First-principles data

With r2SCAN+rVV10, we obtain for 2,2,6,6-tetramethyl-3,5-heptanedione (enol) adsorbed on Si(100)-(2×1), with one H on each dimer atom (intact molecule, surface coverage 0.42 nm^-2) (remark: at best metastable, as a reacted form is lower in r2SCAN+rVV10) a net Bader charge on the adsorbate of -0.01 e and a vacuum level shift on adsorption of -0.19 eV.
With r²SCAN, we obtain for N on O's site in amorphous InGaZnO4 (charge +1, as N bonded to an O, with O bonded to Zn at 2.00 Å, In at 2.19 Å, Zn at 2.23 Å, and N bonded to Zn at 1.92 Å, Ga at 2.02 Å, Zn at 2.02 Å) (remark: a learned potential made the glass) a O-N bond length of 1.573 Å, a highest harmonic wavenumber of the defect's atoms, with the host held of 710 cm-1, a Bader charge of that O of -0.92 e and a Bader charge of that N of -0.89 e.
Calculations on CH2NCH adsorbed on Si-terminated NiSi2(111) with rev-vdW-DF2 (remark: the surface itself rearranges) yield a shortest bond from adsorbate C to surface Si of 1.85 Å, a shortest bond from adsorbate N to surface Si of 1.91 Å, a C-H bond length within the adsorbate of 1.10 Å and a longest C-N bond length within the adsorbate of 1.45 Å.
With r2SCAN+rVV10, we obtain for the reaction Ru(tmm)(CO)3 → Ru(tmm)(CO)2* + CO (Ru(tmm)(CO)3 = tricarbonyl(trimethylenemethane)ruthenium) at a full inhibitor layer of butyltrihydroxysilane (bound by Si(nBu)(OH)3 → SiC4H11O3* + H*; 2.8 per nm²) on SiOCH model surface of methylated a-SiO₂ (2.8 Si-CH₃/nm², 1.4 OH/nm²) (1.45 nm² supercell) (remark: a surface atom is drawn up, over an unknown barrier; an unconfirmed saddle; one patch of a glass that a learned potential made; the slab may have a lower form) a reacting Ru-O distance at the transition state of 3.03 Å and a reacting Ru-C distance at the transition state of 3.31 Å.
With r2SCAN+rVV10 + transition-state theory with a kT/h prefactor, we obtain for a regular Al-O bond near the interface of Al2O3 on Ga-terminated GaAs(001) (1.2 Å into the amorphous Al2O3 from interface 1, the upper cation-terminated (001) face of GaAs against Al2O3, total charge 0, reaction: Al-O + H2O → Al-OH + H-O) (remark: one path at one site in one model; not checked against measurements) a log10 of the zero-point-corrected forward rate per second (at 125 °C) of 1.9 and a log10 of the zero-point-corrected forward rate per second (at 400 °C) of 6.6.
With transition-state theory on ωB97M-V//PBE0-D3(BJ), we obtain for the gas-phase reaction GeH3(NiPr2) → GeH3(NHiPr) + propene (remark: not checked against measurements) a log10 of the high-pressure rate constant in s⁻¹ (200 °C) of -16.6, a log10 of the high-pressure rate constant in s⁻¹ (300 °C) of -11.3 and a log10 of the high-pressure rate constant in s⁻¹ (400 °C) of -7.6.
With ωB97M-V//ωB97X-D3(BJ), we obtain for dissociative ionization of gas-phase RuCl₂Br by electron impact to give RuClBr⁺ + Cl + 2e⁻ (remark: not checked against measurements) a thermochemical threshold energy at 0 K of 11.97 eV.
Calculations on the dissociation of adsorbed SiHBr₃ into adsorbed SiBr₃ and H on W(110) with harmonic transition-state theory on RPBE//rev-vdW-DF2 (remark: it probably has a faster way to split; the saddle is mainly another motion than the bond's breaking; the reactant is unbound in this method, so this means little) yield a log10 of the forward rate constant in s⁻¹ (200 °C) of 13.0, a log10 of the forward rate constant in s⁻¹ (300 °C) of 13.1 and a log10 of the forward rate constant in s⁻¹ (400 °C) of 13.1.
With r2SCAN ΔSCF, we obtain for C on the O site next to Ge on the Ga site in monoclinic Ga₂O₃ (charge -1, on the O site with 4 Ga at 1.87 to 2.07 Å and the Ga site with 4 O at 1.84 to 1.87 Å, atom: C with 1 Ge at 1.82 Å and 3 Ga at 1.95 to 1.98 Å, part of the defect) (remark: such values missed their lab check; less sure, as charge may have moved towards the hole) a core-level C 1s binding-energy shift (relative to interstitial C at charge +4) of -11.12 eV and a final-state (screening) part of the C 1s shift (relative to interstitial C at charge +4) of -1.17 eV.
With ωB97X-D3(BJ), we obtain for gaseous NC4H8 (name: the neutral radical of the pyrrolidino ligand) a zero-point energy of 3.161 eV.
Calculations on splitting of chemisorbed CH₃CH₂C into adsorbed CH₃CHC and a hydrogen adatom on Si-terminated TaSi₂(101̄2) with RPBE//rev-vdW-DF2 yield an activation barrier from the adsorbed reactant of 0.96 eV.
With r2SCAN-D4/SMD//B3LYP-D4, we obtain for H₂SO₄-assisted hydrolysis of the Si–O bond in Si(CH₃)₃-OSiH₃ (a low-k organosilicate cluster model) in aqueous solution (associative mechanism, 3 additional explicit waters, preformed etchant complex at 1 mol/L) (remark: this method missed its lab check; the change with temperature is unreliable) a log10 of the Eyring rate per bond in s⁻¹ (80 °C, 1 mol/L of preassociated etchant) of -2.7 and a log10 of the Eyring rate per bond in s⁻¹ (160 °C, 1 mol/L of preassociated etchant) of -1.4.
With r2SCAN+rVV10, we obtain for hydroxylated anatase TiO2(001), with 4.7 terminal OH per nm², after replacing 1.6 OH per nm² by Cl (1.28 nm² cell) (remark: from a provisional projection) a mean Cl-Ti ICOHP (added Cl bonded to 1 Ti) of -4.04 eV and a mean Cl-Ti bond order ICOBI (added Cl bonded to 1 Ti) of 0.78.
Calculations on the gas-phase dissociative electron attachment e⁻ + SiH3(NiPr2) → SiH3 + NiPr2⁻ with CCSD(T)//ωB97X-D3(BJ) (remark: not checked against measurements) yield a thermochemical threshold energy at 0 K of 2.94 eV.
With harmonic transition-state theory on optB88-vdW//rev-vdW-DF2, we obtain for splitting of chemisorbed PH₂ into adsorbed PH and a hydrogen adatom on Si-terminated CoSi₂(111) (remark: the same calculation in rev-vdW-DF2 missed its lab check on barriers; the barrier may be too low, as DFT didn't follow the whole path) a log10 of the forward rate constant in s⁻¹ (200 °C) of 8.5, a log10 of the forward rate constant in s⁻¹ (300 °C) of 9.3, a log10 of the forward rate constant in s⁻¹ (400 °C) of 9.9 and a log10 of the backward rate constant in s⁻¹ (300 °C, per site at unit coverages) of 7.2.
With HSE06 on r2SCAN geometries, we obtain for a hydroxyl's O at interstitial H (charge +1) in amorphous In-Ga-Zn oxide (In:Ga:Zn = 1:3:2) (remark: such values missed their lab check; a learned potential made the glass) a size of the quadrupole coupling C_Q of ¹⁷O (mean over the 3 sites where it's bonded to 1 In and 2 Zn) of 5.14 MHz.
With PBEsol (partly with r2SCAN force constants) + T-matrix and Boltzmann transport, we obtain for Ba on the Ga site in wurtzite GaN (q = -1, without phonon-carrier scattering, orientational average) (remark: the same calculation in r2SCAN missed its lab check on dopants that give free carriers; the defect's scattering is probably a little low; from a small supercell, whose images affect the defect strongly) a lattice thermal conductivity at 300 K (1e17 defects/cm³) of 223 W/(m K), a lattice thermal conductivity at 300 K (1e18 defects/cm³) of 210 W/(m K), a lattice thermal conductivity at 300 K (1e19 defects/cm³) of 165 W/(m K) and a lattice thermal conductivity at 300 K (1e20 defects/cm³) of 77.5 W/(m K).
Calculations on In on Si's site in 4H-SiC (P63mc) (4H polytype, charge 0, spin 1/2, on the hexagonal site of Si, about C1 symmetry, nucleus: Si with 4 C at 1.86 to 1.89 Å, 5.01 Å from the atom with the most spin) with DD-PBE0 on HSE06 geometries yield a net spin on the atom (in its Voronoi cell) of 0.012 electrons.
With r2SCAN-D4//ωB97X-D3(BJ), we obtain for the gas-phase silylation MoOCl3 + SiHCl3 → MoO(SiCl3)Cl2 + HCl (remark: not checked against measurements) a reaction enthalpy at 298 K of 68.0 kJ/mol.
With rev-vdW-DF2, we obtain for Ir(cyclo[C(CH2)CHCHCHCH])(cod) adsorbed on Ir(111) (cod: 1,5-cyclooctadiene) a net Bader charge on the adsorbate of 0.09 e, a work function change on adsorption (one adsorbate per 1.61 nm²) of -1.35 eV and a highest harmonic wavenumber of the adsorbate of 3055 cm-1.
With a mean-field microkinetic model on r2SCAN+rVV10//rev-vdW-DF2 (worse than guessing on published processes), we obtain for thermal ALD Rh on Rh(211), pulse sequence [RhCl(CO)₂]2 → O₂ (doses: 10 Pa for 2 s then 100 Pa for 10 s, with 5 s purges) (remark: this model missed its lab check; every site acts as a step edge in the model; the model has no sink for the precursor's carbon, so any that stays limits growth; saturation is unsure, as dense layers rebuild the surface; the slab's lower magnetic state isn't used; no growth of Rh, with solid Rh2O3 favoured; that may be false, as this functional puts deposition too far uphill; not yet steady) a net Rh growth per cycle (200 °C) of 0.089 atoms/nm².
Calculations on a Zn atom (bonded to 4 O; 3.03 Å from the defect) at an O vacancy holding two H (charge +2; as one H on metal and a hydroxyl; the missing O was bonded to 2 In and 2 Zn; nearest metals Zn at 1.8 Å, In at 2.1 Å, In at 2.4 Å, Zn at 3.0 Å and Ga at 3.4 Å) in amorphous 1:1:2 indium-gallium-zinc oxide with HSE06 on r2SCAN geometries (remark: such values missed their lab check; a learned potential made the glass) yield a quadrupole coupling C_Q of ⁶⁷Zn of 31.7 MHz.
Calculations on Ta(NH)Br₂ on N-terminated ε-TaN(101̄1) with r2SCAN+rVV10//rev-vdW-DF2 (remark: the same calculation in rev-vdW-DF2 missed its lab check) yield a formation energy (against Ta(s), HBr(g), NH3(g) and H2(g)) of -6.23 eV.
Calculations on a Ga atom (bonded to 4 O at 1.80 to 1.88 Å) in amorphous Ga-Zn-O with Ga:Zn = 2:1 (sample 1, generated by quenching, no defect introduced) with r2SCAN with semicore states (remark: such values missed their lab check; a learned potential made the glass) yield a quadrupole coupling C_Q of ⁷¹Ga of 16.7 MHz.